Within HSE06, Ta8Ru3Zn (space group P4/mmm) (at 4 GPa) is found to have a DOS near E_F (about ±0.4 eV) of 0.553 states/eV per atom. Within r²SCAN, UAu2Sn (space group R-3m) (+0.75% uniaxial strain along [1-100]) is found to have a DOS near E_F (about ±0.4 eV) of 0.548 states/eV per atom and a maximum atom-resolved spin moment of 2.405 μ_B. Within optB88-vdW, SrCaRh2In8 (space group Pmm2) is found to have a DOS near E_F (about ±0.4 eV) of 0.301 states/eV per atom. Within PBEsol, V4CoNi3Si4 (space group Pmm2) is found to have a DOS near E_F (about ±0.4 eV) of 0.665 states/eV per atom. Zr3TiSb4 (space group P3m1) was studied in LDA, where its DOS near E_F (about ±0.4 eV) equals 0.575 states/eV per atom. Within rVV10, VMo3S7Se (space group Cm) (-3% uniaxial strain along [001]) is found to have a DOS near E_F (about ±0.4 eV) of 0.356 states/eV per atom, an energy relative to the unstrained structure of 9.700 meV atom⁻¹ and a uniaxial stress σ (positive in tension) of -5.592 GPa. Within PBEsol, Ni2Pd4Cu3Sn3 (space group P3m1) is found to have a DOS near E_F (about ±0.4 eV) of 0.484 states/eV per atom. Within PBEsol, Re3Fe7Ni2Pd2 (space group P4mm) is found to have a DOS near E_F (about ±0.4 eV) of 1.047 states/eV per atom, a near-E_F spin polarization of -32.05 % and a maximum atom-resolved spin moment of 2.807 μ_B.